Calculated properties

We ran PBE+D3(BJ) on Ga4TeSe3 [P3m1] and found that its unit-cell parameter a is 3.856 angstrom, its cell length c is 16.12 angstrom, its density is 5.147 g/cm^3 and its average nearest-neighbor distance is 2.492 angstrom.